Simulation summary

compound & space group & case & theory & remark & result & experiment \\
\hline
Zr2Nb2CN3 & R3m & - & DFT (r2SCAN) & - & unit-cell parameter a 3.200 angstrom; unit-cell parameter c 31.28 angstrom; ρ 7.583 g cm⁻³; average nearest-neighbor distance ⟨d_NN⟩ 2.238 angstrom; min. internuclear distance 2.214 angstrom & - \\
Ca4Zn3In & I4/mmm & - & DFT (r2SCAN) & - & density of states within about 0.2 eV of the Fermi energy 0.550 states/eV per atom & - \\
copper(0001) & R-3m & film 12.4 angstroms in thickness & PET-OMat-S (machine-learned potential) & - & surface energy γ 1.40 J/m² & Cu (Fm-3m): mean surface energy = 1.7 J/m² (approximate, solid-vapour) \\
MgSc2Zn & P4/mmm & neutral O interstitial, 32-atom cell, from the pure elements & hybrid DFT (HSE06) & doubtful: it includes the strain energy of another functional's geometry & formation enthalpy -4.89 eV & - \\
Cu5Al4 & I4/mmm & substitutional Pd on the Cu site (next to 4 Al and 8 Cu), on 1 of 15 sublattice sites & DFT (r2SCAN) & - & ΔE_sub -1.29 eV & - \\
HfTaGe(001) & P4/nmm & film 22.2 angstroms in thickness & r2SCAN+SOC & - & surface energy γ 2.21 J/m² & - \\
nickel monoboride(110) & I41/amd & film 6.2 angstroms in thickness & HSEsol & - & density of states within about 0.2 eV of the Fermi energy 0.255 states/eV per atom & - \\
Ta & Im-3m & (311) surface, 6.4 Å film & DFT (LDA) & doubtful: it includes the strain energy of another functional's geometry & surface energy γ 3.09 J/m² & Ta (Im-3m): mean surface energy = 2.5 J/m² (solid at melting point) \\